Computed values

## freestanding Hf0.5Zr0.5O2 membrane with (100) faces and 8 cation layers, derived from the tetragonal P42/nmc polymorph, indexed on a 3.6 × 3.6 × 5.2 Å cell, Hf and Zr in alternate planes, with 1 × (O replaced by NH) on each face per 37 Å² cell
PBEsol on r2SCAN+rVV10 geometries results
remark: not checked against measurements; it may have no barrier to the lower form; only metastable
surface energy σ (mean of both faces, relative to the crystal and free NH3 and H2O at 0 K): 1.86 J m-2
relative energy (references: monoclinic P21/c bulk, free NH3 and free H2O, 0 K): 645.2 meV per cation